DFT results

## Na$_2$Li$_2$B$_2$O$_5$ (Cmcm), (001) face, terminated by a half layer of Na over Li, from the bulk band edges
HSE06 results
electron affinity: -1.25 eV

## HgZnS$_2$ (Pmn2$_1$), S vacancy defect (v$_{S}$), Wyck. 2a, frac. coords. 0 0.11 0.61
r2SCAN with HSE06 band edges results
ε(+2/0) − E$_v$: 0.48 eV
E$_c$ − ε(+2/0): 1.02 eV

## BaAl$_4$ (I4/mmm), (101) face, terminated by a half layer of Ba over Al
r2SCAN results
average surface stress (f$_{xx}$ + f$_{yy}$)/2 (positive in tension): 1.0 N/m

## CsSbPo2 (P21/c), Cs vacancy
HSE06 results
ε(+1/-1) − E$_v$: 0.41 eV
E$_c$ − ε(+1/-1): 0.34 eV

## half-Heusler TiNiSn (F-43m), (110) surface, ending in TiNiSn over TiNiSn
r2SCAN results
theoretical surface gap: 0.22 eV

## Ca$_x$Mg$_{1-x}$O (x = 0.246) (Fm$\bar{3}$m), random solid solution
r2SCAN results
mixing energy: 88.8 meV atom⁻¹
symmetric Margules parameter W: 0.957 eV per shared site
density: 3.51 g cm⁻³
relative volume deviation from Vegard's law: 1.7 %

## YP$_3$O$_9$ (P2$_1$/m), (001) face, terminated by YO over O and 2 O, from the bulk band edges
r2SCAN results
electron affinity: 0.62 eV

## Cs$_3$Y(PO$_4$)$_2$ (P2$_1$), Cl at the O position (Cl$_{O}$), Wyckoff site 2a, (x, y, z) = (0.43, 0.32, 0.99), atomic chemical potentials minimizing the defect formation energy
r2SCAN with HSE06 band edges results
formation energy in the +1 charge state with the Fermi level at the valence band maximum: -1.35 eV
formation energy in the 0 charge state with the Fermi level at the valence band maximum: 2.75 eV
formation energy in the -1 charge state with the Fermi level at the valence band maximum: 6.36 eV

## NaLi$_3$SiO$_4$ (I4$_1$/a), Fe at the Li position (Fe$_{Li}$), 16f (0.0, 0.39, 0.32)
r2SCAN with HSE06 band edges results
ε(+2/+1) − E$_v$: 2.05 eV
E$_c$ − ε(+2/+1): 4.42 eV
ε(+1/0) − E$_v$: 4.80 eV
E$_c$ − ε(+1/0): 1.68 eV
ε(0/-1) − E$_v$: 6.14 eV
E$_c$ − ε(0/-1): 0.34 eV

## Ga$_2$Si$_2$O$_7$ (P2$_1$/c), Ga vacancy defect (v$_{Ga}$)
r2SCAN with HSE06 band edges results
zero-phonon line (ZPL) for electron capture at q = -2: 2.56 eV
reorganization energy for electron capture by the q = -2 defect: 2.05 eV
mean phonon energy ħω for electron capture at q = -2: 67 meV
classical barrier height E$_b$ for radiationless electron capture at defect charge -2: 0.03 eV

## La$_3$P$_2$ (R$\bar{3}$m)
r2SCAN+rVV10 results
net spin moment: 0.00 Bohr magnetons per atom

## Ba$_2$Si$_5$N$_8$ (Pmn2$_1$), Ba vacancy defect (v$_{Ba}$), Wyck. 2a, frac. coords. 0 0.12 0
r2SCAN with HSE06 band edges results
remark: further charges may be stable
full width at half maximum of the emission band at room temperature for electron capture at charge -1: 0.62 eV